a-SiO2 functionalized with OH at 4.1 groups/nm², C atom (in C4H10AlO; bonded to 3 H and C; one of 2 alike) of reacted AlMe2(OiPr) (split into C4H10AlO (on O) and CH3 (on Si)), areal coverage of 0.69 per square nanometer; PBEsol ΔSCF on r2SCAN+rVV10 geometries (remark: its lab check passed, but had no case like this; one small patch, and a learned potential made the glass; the surface is metastable, as it has a lower form; other products may be lower); C 1s binding energy (referenced to the vacuum level of the adsorbate-free surface, calibrated to one measured line): 290.29 eV